Compound	Space group	System	Theory	Remark	Result
zinc-blende InP	F4̄3m, No. 216	Pd substitutional on In, net spin 2 μB at charge +1 and 3 μB at charge 0	hybrid DFT (HSE06)	the same atoms are lower as another defect; the spin is unsure	ΔQ in the one-dimensional configuration coordinate diagram (+1/0) 1.88 amu^½ Å; maximum ionic displacement between the +1 and 0 charge states 0.09 Å
Si₂N₂O	Cmc2₁, No. 36	Ti substitutional on Si, net spin 1 μB at charge -1 and 2 μB at charge -2	DD-r2SCAN	one charge is never the lowest (negative U)	ΔQ in the one-dimensional configuration coordinate diagram (-1/-2) 1.68 amu^½ Å; maximum ionic displacement between the -1 and -2 charge states 0.24 Å
rhombohedral LaAlO₃	-	Sb substitutional on Al, net spin 0 μB at charge +2 and 1 μB at charge +1	DFT (r2SCAN)	one charge is never the lowest (negative U)	ΔQ in the one-dimensional configuration coordinate diagram (+2/+1) 1.63 amu^½ Å; maximum ionic displacement between the +2 and +1 charge states 0.11 Å
InGaZnO₄	P2/m, No. 10	complex of a Sn substitutional on In and a N substitutional on O, with its cations ordered, on the In site with 6 O neighbours at a mean 2.19 Å and the O site with 1 Ga + 3 In neighbours at a mean 2.15 Å, net spin 1 μB at charge +1 and 0 μB at charge 0	hybrid DFT (HSE06)	the pair isn't bound at some charges	ΔQ in the one-dimensional configuration coordinate diagram (+1/0) 2.80 amu^½ Å; maximum ionic displacement between the +1 and 0 charge states 0.15 Å
c-Si	-	complex of an interstitial C atom and substitutional N, net spin 0 μB at charge +1 and 1 μB at charge 0	DFT (r2SCAN)	-	ΔQ in the one-dimensional configuration coordinate diagram (+1/0) 1.75 amu^½ Å; maximum ionic displacement between the +1 and 0 charge states 0.31 Å
a Ga vacancy near the interface of pseudomorphic Al0.25Ga0.75N on GaN(0001)	-	4.2 Å into the GaN from interface 2, the N face, (000-1), of GaN against Al0.25Ga0.75N, at a site bonded to 4 N	hybrid DFT (HSE06)	one site in one model; the defect moves or rebonds away from this site; includes a wider rearrangement of the stack; this method missed its lab check; includes rebonding	ΔQ = (Σ mi ΔR_i²)^½ between charge states +3 and 0 11.7 amu^½ Å
alpha-Al₂O₃	-	complex of an O vacancy and a F substitutional on O, net spin 1 μB at charge +2 and 0 μB at charge +1	DD-r2SCAN	the pair isn't bound at some charges	ΔQ in the one-dimensional configuration coordinate diagram (+2/+1) 1.94 amu^½ Å; maximum ionic displacement between the +2 and +1 charge states 0.22 Å
In on Hf's site near the interface of amorphous HfO2 on amorphous InGa3Zn2O8	-	1.8 Å into the amorphous HfO2 from interface 1, at a site bonded to 6 O	hybrid DFT (HSE06)	one site in one model; involves a charge at which the stack's own anions bond to each other; this method missed its lab check; includes rebonding	ΔQ = (Σ mi ΔR_i²)^½ between charge states +1 and -1 17.0 amu^½ Å
β-Ga2O3	C2/m	Zn on Ga's site, on the Ga site with 4 O neighbours at a mean 1.84 Å, net spin 1 μB at charge 0 and 0 μB at charge -1, in a metastable form at charge -1	DFT (r2SCAN)	-	ΔQ in the one-dimensional configuration coordinate diagram (0/-1) 1.03 amu^½ Å; maximum ionic displacement between the 0 and -1 charge states 0.05 Å
sphalerite (ZnS)	-	S vacancy, net spin 0 μB at charge 0 and 1 μB at charge -1	DFT (r2SCAN)	-	ΔQ in the one-dimensional configuration coordinate diagram (0/-1) 5.93 amu^½ Å; maximum ionic displacement between the 0 and -1 charge states 0.32 Å
near-interfacial V_N in an amorphous Al₂O₃/Si₃N₄ bilayer, both layers amorphous	-	3.1 Å into the amorphous Si3N4 from interface 2, at a site bonded to 3 Si	hybrid DFT (HSE06)	one site in one model; not converged with the cell's size; this method missed its lab check; includes rebonding	ΔQ = (Σ mi ΔR_i²)^½ between charge states +1 and -1 10.6 amu^½ Å
ordered Hf₀.₅Zr₀.₅O₂	Pc, No. 7	complex of an interstitial H atom and a W substitutional on Hf, net spin 1 μB at charge -2 and 0 μB at charge -3, in a metastable form at charge -2	DFT (r2SCAN)	-	ΔQ in the one-dimensional configuration coordinate diagram (-2/-3) 2.85 amu^½ Å; maximum ionic displacement between the -2 and -3 charge states 0.39 Å